Simulation summary

| compound | case | functional | remark | result |
|---|---|---|---|---|
| a-Hf2Si2O5N2 | reaction Hf-N + HCl → Hf-Cl + H-N of one molecule with one Hf-N bond, single site selected for low E_TS, d(Hf–N) = 2.12 Å, attacked Hf bonded to 3 O + 2 N, leaving N to 1 Si + 2 Hf at θ = 99°, 135° from this bond | r2SCAN+rVV10 | a learned potential made the glass; the attacked bond doesn't fully break | computed Γ-point band gap of the cell at the transition state 3.20 eV; computed product-state energy gap of the cell at the Gamma point 3.18 eV |
| a-ZrO2 | reaction Zr-O + HBr → Zr-Br + H-O of one molecule with one Zr-O bond, single representative site, r(Zr–O) = 2.38 Å, 6 O on the attacked Zr, 4 Zr on the leaving O, angles to the bond 86°/92°/92° | r2SCAN+rVV10 | a learned potential made the glass | computed E_g(Γ) before the molecule arrives 4.07 eV |
| amorphous GeSe2 | reaction Ge-Se + HCl → Ge-Cl + H-Se of one molecule with one Ge-Se bond, at one 2.35 Å bond picked as typical, with the attacked Ge bonded to 4 Se, and the leaving Se to 2 Ge at an angle of 107° to the bond | r2SCAN+rVV10 | a learned potential made the glass; the highest of 2 saddles | computed Γ-point band gap of the cell at the transition state 1.01 eV |
| SiOCN glass (H atomic fraction 11%, model stoichiometry Si40O40N18C10H14) | reaction Si-C + HBr → Si-Br + H-C of one molecule with one Si-C bond, at a single typical bond 1.86 Å long, where the attacked Si has 2 Si–O, 1 Si–N and 1 Si–C bonds and the leaving C has 2 C–H and 2 C–Si bonds, the reacting one at 109°, 110° and 112° to the others | PBE0-D3(BJ) on r2SCAN+rVV10 geometries | the glass is a bond-switching model; the highest of 2 saddles; a higher saddle may lie on the way | computed Γ-point band gap of the cell at the transition state 5.54 eV |
| a-TeO2 | reaction Te-O + NH3 → Te-NH2 + H-O of one molecule with one Te-O bond, breaking one 1.95 Å bond, chosen for its low saddle-point energy, between an attacked Te with 4 O ligands and a leaving O linking 2 Te at an angle of 134° | PBE0-D3(BJ) on r2SCAN+rVV10 geometries | a learned potential made the glass | computed E_g(Γ) before the molecule arrives 4.68 eV; computed supercell band gap at Γ with the unreacted molecule nearby 4.59 eV; computed product-state energy gap of the cell at the Gamma point 4.46 eV |
| a-La2Hf2O7 | reaction La-O + HF → La-F + H-O of one molecule with one La-O bond, one 2.28 Å bond screened for low product energy, nearest neighbours 7 O for the attacked La and 3 La for the leaving O, whose remaining bonds lie 91° and 147° from this one | PBE0-D3(BJ) on r2SCAN+rVV10 geometries | a learned potential made the glass | computed E_g(Γ) before the molecule arrives 6.05 eV |
| a-GeSe | reaction Ge-Ge + CH3OH → Ge-OCH3 + H-Ge of one molecule with one Ge-Ge bond, one bond chosen as typical (2.6 Å), attacked Ge coordinated by 3 Se and 1 Ge, leaving Ge by 2 Se and 1 Ge, angles to the bond 94°, 103° | PBE0-D3(BJ) on r2SCAN+rVV10 geometries | a learned potential made the glass; the attacked bond doesn't fully break | computed Γ-point band gap of the cell at the transition state 1.95 eV; computed product-state energy gap of the cell at the Gamma point 1.96 eV |
| low-density amorphous SiO2 | reaction Si-O + NH3 → Si-NH2 + H-O of one molecule with one Si-O bond, one typical bond, r = 1.63 Å, θ(Si–O–Si) = 136°, nearest neighbors of attacked Si: 4 O, of leaving O: 2 Si | PBE0-D3(BJ) on r2SCAN+rVV10 geometries | the glass is a bond-switching model | computed E_g(Γ) before the molecule arrives 8.32 eV; computed supercell band gap at Γ with the unreacted molecule nearby 7.70 eV; computed Γ-point band gap of the cell at the transition state 7.01 eV; computed product-state energy gap of the cell at the Gamma point 7.42 eV |
| a-Si:H supercell of composition H12Si108 (hydrogen atomic fraction 10%) | reaction Si-H + CH3OH → Si-OCH3 + H2 of one molecule with one Si-H bond, one bond (d = 1.49 Å) picked for its low-lying product, attacked Si with 1 H and 3 Si neighbours, leaving H with 1 Si neighbours | PBE0-D3(BJ) on r2SCAN+rVV10 geometries | a learned potential made the glass | computed E_g(Γ) before the molecule arrives 2.23 eV; computed supercell band gap at Γ with the unreacted molecule nearby 2.23 eV; computed Γ-point band gap of the cell at the transition state 2.23 eV; computed product-state energy gap of the cell at the Gamma point 2.22 eV |
| amorphous InGaZnO4 | reaction In-O + HCl → In-Cl + H-O of one molecule with one In-O bond, at one 2.09 Å bond picked as typical, with the attacked In bonded to 5 O, and the leaving O to 1 Ga, 1 Zn and 1 In at angles of 102° and 137° to the bond | PBE0-D3(BJ) on r2SCAN+rVV10 geometries | a learned potential made the glass; the molecule falls apart with no barrier; the attacked bond doesn't fully break | computed product-state energy gap of the cell at the Gamma point 3.02 eV |
| a-SiCN:H (21 at.% H, Si46N32C26H28) | reaction Si-N + H2 → Si-H + H-N of one molecule with one Si-N bond, single bond of length 1.94 Å chosen for a low saddle-point energy, nearest neighbours 2 N and 2 C for the attacked Si and 3 Si for the leaving N, angles to the bond at the latter 103° and 144° | r2SCAN+rVV10 | the glass is a bond-switching model; this glass's gap and easiest reactions may be those of defects | computed E_g(Γ) before the molecule arrives 1.75 eV; computed supercell band gap at Γ with the unreacted molecule nearby 1.65 eV; computed Γ-point band gap of the cell at the transition state 1.73 eV; computed product-state energy gap of the cell at the Gamma point 1.81 eV |
| amorphous phosphosilicate with a 1:8 phosphorus-to-silicon atom ratio (represented by Si32P4O74) | reaction Si-O + CH3OH → Si-OCH3 + H-O of one molecule with one Si-O bond, one typical bond, r = 1.62 Å, θ(Si–O–Si) = 131°, nearest neighbors of attacked Si: 4 O, of leaving O: 2 Si | PBE0-D3(BJ) on r2SCAN+rVV10 geometries | the glass is a bond-switching model | computed E_g(Γ) before the molecule arrives 7.79 eV; computed supercell band gap at Γ with the unreacted molecule nearby 7.01 eV; computed Γ-point band gap of the cell at the transition state 7.34 eV; computed product-state energy gap of the cell at the Gamma point 7.70 eV |
| a-HfAl2O5 | reaction Hf-O + HCl → Hf-Cl + H-O of one molecule with one Hf-O bond, at one 3.89 Å bond picked for a low transition state and for a low product, with the attacked Hf bonded to 6 O, and the leaving O to 1 Al and 2 Hf at angles of 64°, 67° and 134° to the bond | PBE0-D3(BJ) on r2SCAN+rVV10 geometries | a learned potential made the glass | computed E_g(Γ) before the molecule arrives 6.34 eV |
| B-doped silica glass with B/Si = 4/15 (simulated as Si30B8O72) | reaction Si-O + H2 → Si-H + H-O of one molecule with one Si-O bond, at one 1.62 Å bond in a linkage with Si–O–B angle 136°, chosen for a low saddle-point energy, nearest neighbours 4 O for the attacked Si and 1 B plus 1 Si for the leaving O | PBE0-D3(BJ) on r2SCAN+rVV10 geometries | the glass is a bond-switching model | computed E_g(Γ) before the molecule arrives 8.24 eV; computed supercell band gap at Γ with the unreacted molecule nearby 8.30 eV; computed Γ-point band gap of the cell at the transition state 7.44 eV; computed product-state energy gap of the cell at the Gamma point 8.33 eV |
| amorphous Y2Si2O7 | reaction Si-O + NH3 → Si-NH2 + H-O of one molecule with one Si-O bond, at one 1.65 Å bond picked for a low product, with the attacked Si bonded to 4 O, and the leaving O to 1 Si and 2 Y at angles of 92° and 122° to the bond | PBE0-D3(BJ) on r2SCAN+rVV10 geometries | a learned potential made the glass | computed E_g(Γ) before the molecule arrives 6.63 eV; computed supercell band gap at Γ with the unreacted molecule nearby 6.59 eV; computed Γ-point band gap of the cell at the transition state 6.65 eV; computed product-state energy gap of the cell at the Gamma point 6.70 eV |
| OSG (SiCOH) with a Si-CH2-Si to Si-O-Si ratio of 1:3 (Si32C16O48H32 cell) | reaction Si-O + CH3OH → Si-OCH3 + H-O of one molecule with one Si-O bond, one site selected for low final-state energy, d(Si–O) = 1.64 Å, ∠Si–O–Si = 135°, attacked Si with 3 O and 1 C neighbors, leaving O with 2 Si | PBE0-D3(BJ) on r2SCAN+rVV10 geometries | the glass is a bond-switching model | computed E_g(Γ) before the molecule arrives 7.01 eV; computed supercell band gap at Γ with the unreacted molecule nearby 7.07 eV; computed Γ-point band gap of the cell at the transition state 7.07 eV; computed product-state energy gap of the cell at the Gamma point 7.05 eV |